corundum-type gallium(III) oxide, Cr_{Ga} center, neutral charge state, spin moment 3 μ_B, defect density 1×10²⁰ cm⁻³
functional: PBEsol (partly with r2SCAN force constants) + T-matrix and Boltzmann transport
remark: the same calculation in r2SCAN missed its lab check; leaves out scattering by the defect's spin or reorientation
in-plane (⊥ c) lattice thermal conductivity at 300 K: 14.7 W m-1 K-1
lattice thermal conductivity along the c axis at 300 K: 15.3 W m-1 K-1

amorphous ternary oxide containing indium and gallium in a mole ratio of 3 to 1, O atom (neighbours In at 2.09 Å (which has 5 O), In at 2.11 Å (6 O), In at 2.27 Å (6 O), In at 2.40 Å (6 O); 2.71 Å from the defect) at interstitial H (charge -1; as H on metal; nearest metals Ga at 1.6 Å, In at 2.4 Å, In at 3.1 Å, In at 3.3 Å and Ga at 3.6 Å)
functional: DFT-r2SCAN
remark: such values missed their lab check; a learned potential made the glass; usually not the lowest form at this charge; includes a lasting rearrangement of the glass
C_Q(¹⁷O): -2.05 MHz
quadrupole asymmetry parameter η: 0.58

single Y interstitial in silicon-rich amorphous SiN:H with 13% H content, charge +3, Fermi level at the gap centre, ⟨lowest-energy site⟩ averaged over the simulation cells
functional: PBEsol on r2SCAN geometries
remark: not checked against measurements; the glass is a bond-switching model
solution energy with bulk yttrium as the reference state: 0.90 eV
solution energy relative to an isolated Y atom: -3.71 eV

rutile titania [P4₂/mnm, No. 136], Co_{Ti} center
functional: DD-RSH-CAM
remark: less sure for a partly filled d or f shell; a charge may not be stable; this method missed its lab check
(0/1+) level relative to the valence band maximum: 0.97 eV
(0/1+) level's depth below the conduction band minimum: 3.15 eV

amorphous ternary oxide containing indium and zinc in a mole ratio of 1 to 2, O atom (bonded to 4 In; 2.63 Å from the defect) at an O vacancy holding one H (charge -1; as H on metal; the missing O was bonded to 2 In and 2 Zn; nearest metals Zn at 1.9 Å, In at 2.1 Å, In at 2.3 Å, Zn at 2.7 Å and Zn at 3.2 Å)
functional: HSE06 on r2SCAN geometries
remark: such values missed their lab check; a learned potential made the glass; it may ionize in a larger cell; metals trap two of the electrons, and in HSE06 such forms are almost never as stable as charge +1
C_Q(¹⁷O): 2.49 MHz

the gas-phase ligand exchange TiI4 + In(CH3)3 → Ti(CH3)I3 + In(CH3)2I
functional: ωB97X-D3(BJ)
ΔS of reaction at 1 bar and 298 K: 11.6 J/(mol K)
ZPE correction to ΔH_rxn: 0.4 kJ mol⁻¹

complex of added H and an O dangling bond (two Al nearest neighbors) in the vicinity of the a-Al₂O₃/single-layer WSe₂ interface, distance from interface 1 into the amorphous Al₂O₃: 1.3 Å
functional: HSE06+D3(BJ)
remark: one site in one model; the defect moves or rebonds away from this site; a lower structure may be missing; not checked against measurements
atomic H binding energy (positive if bound), E_F at the VBM of single-layer WSe₂: 3.75 eV
ΔE_b (positive if bound) vs. a free H atom, E_F = (E_VBM + E_CBM)/2 of monolayer WSe₂: 2.88 eV
energy released on binding a free H atom, Fermi level at the conduction band minimum of monolayer WSe₂: 2.00 eV

Cu [Fm-3m], Zn-F pair (Zn on Cu's site and F on Cu's site), 108-site supercell, 2.35 Å apart, on lattice sites 2.53 Å apart, sharing 3 host neighbours
functional: DFT-r2SCAN
remark: this method missed its lab check on indium's pairs in Cu and Ag
binding energy E_b (positive values indicate an attractive interaction): 0.093 eV

a-InGaZnO₄ (low density, 5.53 g/cc), Zn atom (bonded to 5 O; 3.52 Å from the defect) at an O vacancy holding one H (charge -1; as H on metal; the missing O was bonded to 1 Ga and 2 Zn; nearest metals Zn at 1.2 Å, Zn at 1.8 Å, Ga at 1.9 Å, Zn at 3.3 Å and Ga at 3.8 Å)
functional: HSE06 on r2SCAN geometries
remark: such values missed their lab check; a learned potential made the glass; it may ionize in a larger cell; metals trap two of the electrons, and in HSE06 such forms are almost never as stable as charge +1
⁶⁷Zn C_Q: 8.5 MHz

wurtzite GaN [P63mc], Fe on Ga's site next to Li on Ga's site, charge -2, Cs symmetry, local vibrational mode: the 8th highest of 9, in a phonon gap
functional: DFT-r2SCAN
proportion of the vibrational mode's kinetic energy localised on the lithium of the defect: 0.35
mode kinetic energy fraction on N at 2.05 Å from the defect's Li: 0.19
proportion of the vibrational mode's kinetic energy carried by an N neighbour 2.02 Å away from the Li of the defect (greater share of 2 such neighbours): 0.08
kinetic energy fraction of the mode localized on a Fe atom near the defect: 0.05
KE(N)/KE(mode) for N at 2.02 Å from defect Li (lower ratio of 2 such atoms): 0.04
angle between the c axis and the displacement of the defect Li atom: 88 °

Si₀.₅Ge₀.₅(100)-(2×1) with one H per dimer atom, after taking up 4.9 HCl per nm², lateral cell area of 1.23 nm²
functional: r2SCAN+rVV10
remark: a rebuilt layer, which a real surface needn't reach; one random arrangement of the alloy
mean q_Bader(Si) before modification, lifted surface Si bonded to 3 added Cl atoms: 0.81 e

amorphous ternary oxide containing gallium and zinc in a mole ratio of 1 to 2, Zn atom (bonded to 4 O; 3.53 Å from the defect) at an O vacancy holding one H (charge +1; as H on metal; the missing O was bonded to 1 Ga and 2 Zn; nearest metals Ga at 1.8 Å, Zn at 1.9 Å, Zn at 2.6 Å, Zn at 3.4 Å and Ga at 3.4 Å)
functional: DFT-r2SCAN
remark: such values missed their lab check; a learned potential made the glass
⁶⁷Zn C_Q: 17.4 MHz
quadrupole asymmetry parameter η: 0.64

ZrCp adsorbed on Al-terminated D023-ZrAl3(110)
functional: rev-vdW-DF2
remark: this method missed its lab check
reaction energy of formation from solid zirconium, gaseous CH₄ and gaseous H₂: 3.45 eV

ordered Hf₀.₅Zr₀.₅O₂ [Pc, No. 7], N_{O}–Sr_{Hf} complex, polar orthorhombic phase, Hf and Zr in alternate (001) planes, charge -1, at a 4-fold site of O, C1 symmetry, local vibrational mode: the only one, mainly a stretch of O-N
functional: DFT-r2SCAN
remark: its lab check passed, but had no case like this; may lie within the host's longitudinal optical band
harmonic ¹⁴N → ¹⁵N isotope shift for the defect N atom: -11.1 1/cm

amorphous Zn₂SiO₄ network, reaction Si-O + NH3 → Si-NH2 + H-O of one molecule with one Si-O bond, one 1.65 Å bond screened for low product energy, nearest neighbours 4 O for the attacked Si and 1 Si plus 2 Zn for the leaving O, whose remaining bonds lie 119° and 123° from this one
functional: rev-vdW-DF2 on r2SCAN+rVV10 geometries
remark: barely checked against measurements; a learned potential made the glass; other bonds change too; probably about 0.2 eV too low, to judge by coupled cluster on molecules; the search is unsure in glasses with a metal; includes the molecule's move from another atom, where it may react more easily
E_TS − E(lowest state of the molecule beside the bond): 0.14 eV

near-interfacial oxygen vacancy in the HfSiO₄/Si(001) system, depth 7.4 Å in the amorphous HfSiO₄ from interface 2, the bottom (001) face of Si against HfSiO₄, site with 1 Hf + 1 Si neighbours
functional: DFT-HSE06
remark: one site in one model; not converged with the cell's size; a lower structure may be missing; this method missed its lab check
spacing of the (q/q−1) and (q+1/q) charge transition levels, U_eff = ε(q/q−1) − ε(q+1/q), at q = +1: -0.50 eV

monoclinic hafnia [P2₁/c, No. 14], Sc_{Hf}–V_{O} complex, 0 charge state, spin-1/2, at the O site with 3 Hf neighbors at an average distance of 2.08 Å, near-C1 symmetry
functional: DD-PBE0 on HSE06 geometries
sum of Hf atomic spin populations: 0.52 electrons
sum of O atomic spin populations: 0.33 electrons
sum of Sc atomic spin populations: 0.15 electrons

HfSiO₄ (hafnium orthosilicate) [I4₁/amd, No. 141], vanadium on the Hf site, total magnetic moment 2 μB for q = -1 and 3 μB for q = -2
functional: HISS
remark: from an extrapolated curve; such barriers missed their lab check, and real ones can be far lower
ΔE_b for electron capture, q = -1 (classical, from potential energy curves along the configuration coordinate): 0.25 eV

hydrogen-terminated 4H-SiC (0001) with bilayer-height steps, reaction SiH4(g) + H* → SiH3* + H2(g) (exchange with a surface group; the molecule's Si atom gives one of its own H atoms to the leaving group, and takes the surface's) at a surface C atom at a step's edge, 2.62 nm² slab cell
functional: HSE06-D3(BJ)//r2SCAN+rVV10
remark: not checked against measurements; a higher saddle may lie on the way; the saddle covers only a later part of the step; the saddle covers only part of the step
reverse activation energy from the adsorbed products: 2.82 eV

clean AlN(10-10), reaction CBr4(g) → CBr3* + Br* (dissociative adsorption; CBr3 goes to the Al atom and Br to the N atom) at two bonded surface atoms (bare Al and bare N), 1.23 nm² cell
functional: r2SCAN+rVV10
remark: not checked against measurements
energy of adsorption of the unreacted species (exothermic taken as negative): -1.31 eV

zinc-blende ZnS [F4̄3m, No. 216], Ag_{Zn}–Cl_{S} complex, charge 0, atom: Cl with 3 Zn at 2.47 Å and 1 Ag at 2.83 Å, part of the defect
functional: DFT-r2SCAN
Cl Bader charge q (ground state): -0.64 e

amorphous In-Zn oxide (In:Zn = 5:1), O atom (bonded to 3 In and 1 Zn; 3.01 Å from the defect) at an O vacancy holding two H (charge 0; as two H on metals; the missing O was bonded to 3 In; nearest metals In at 1.8 Å, In at 2.3 Å, In at 2.4 Å, In at 3.1 Å and In at 3.3 Å)
functional: LAK on r2SCAN geometries
remark: such values missed their lab check; a learned potential made the glass; the sign means little, as η is near 1
C_Q(¹⁷O): -3.12 MHz

perovskite BaZrO3 with 1 Bi for Ba and 1 Li for Ba in 8 formula units, lowest arrangement found, stress-free, space group P4mm, pseudocubic axes a ≤ b ≤ c
functional: r2SCAN+rVV10
remark: not checked against measurements
a: 4.180 Å
b-axis lattice constant: 4.180 Å
lattice constant c: 4.185 Å
cell volume per formula unit: 73.13 Å^3
average bond angle at the anions bridging octahedra: 168.2 °

monoclinic zirconium dioxide [P2₁/c, No. 14], Ca_{Zr}–Ta_{Zr} complex, charge 0, spin 1/2, about C1 symmetry, nucleus: O with 3 Zr at 2.04 to 2.18 Å, 2.8 Å from the atom with the most spin
functional: DFT-HSE06
remark: this charge is never the stable one
integrated p spin density inside the atomic PAW sphere: 0.037 electrons